{"formula": "NiB", "sg": "P63/mmc", "xc": "DFT (r2SCAN)", "computed band gap [eV]": 0.00, "expt.": "NiB (Cmcm): band gap = 0 eV (metallic, no gap)"}